DFT (r2SCAN) predicts that intermetallic SrPt2Zn2 (I4/mmm) has a nearest-neighbour Pt–Zn distance of 2.53 Å and a nearest-neighbour Sr–Zn distance of 3.29 Å.